crystal  symmetry  case  theory  remark  result  experiment
Nb2O3Se  P3m1  -1.5% biaxial strain in the (0001) plane  DFT-r2SCAN  -  density of states within about 0.2 eV of the Fermi level 1.004 states/eV per atom  -
MoWN2  P-3m1, no. 164  ε_biax = +2% in the (0001) plane  DFT-PBE  -  density of states within about 0.2 eV of the Fermi level 0.454 states/eV per atom; mean Fermi velocity 6.973 10⁵ m/s; mean in-plane stress, positive in tension 12.19 GPa  -
L12 Cu3Ag  Pm-3m  -2% biaxial strain in the (001) plane  DFT-r2SCAN  -  density of states within about 0.2 eV of the Fermi level 0.264 states/eV per atom; energy relative to the unstrained cell 6.113 meV/atom; mean in-plane stress, positive in tension -3.467 GPa  -
Ti3WSi4  Pm, no. 6  -  PW91  -  density of states within about 0.2 eV of the Fermi level 0.561 states/eV per atom  -
Ni3CoGe2Si2  Pm, no. 6  ε_biax = +1% in the (001) plane  rev-vdW-DF2  -  density of states within about 0.2 eV of the Fermi level 0.285 states/eV per atom  -
Ti2EuSrO6  I-42m, no. 121  -  DFT (LDA)  -  density of states within about 0.2 eV of the Fermi level 0.561 states/eV per atom; spin polarisation near the Fermi level 67.62 %; largest spin moment on one atom 6.438 μB  -
La2Rh2In  P4/mbm  -  DFT-PBEsol  -  density of states within about 0.2 eV of the Fermi level 0.613 states/eV per atom  -
MnAu2  I4/mmm  -  DFT-PBE  -  density of states within about 0.2 eV of the Fermi level 0.332 states/eV per atom; mean Fermi velocity 7.898 10⁵ m/s; spin polarisation near the Fermi level -5.46 %; largest spin moment on one atom 3.916 μB  ordered moment 3 μB (CaC2 type, for Mn)
Ru2Ni  P4/nmm  +2% biaxial strain in the (100) plane  DFT-r2SCAN  -  density of states within about 0.2 eV of the Fermi level 1.285 states/eV per atom; energy relative to the unstrained cell 16.86 meV/atom; mean in-plane stress, positive in tension 10.51 GPa  -
NiRuGe4  R-3m, no. 166  -  SCAN  -  density of states within about 0.2 eV of the Fermi level 0.484 states/eV per atom  -
MoVN2  P4/mmm  -  DFT-PBE  doubtful  density of states within about 0.2 eV of the Fermi level 0.762 states/eV per atom  -
CoCrAs  P4/nmm, no. 129  ε_biax = +3% in the (001) plane  DFT-PBEsol  -  density of states within about 0.2 eV of the Fermi level 1.052 states/eV per atom; spin polarisation near the Fermi level 63.65 %; largest spin moment on one atom 2.151 μB  -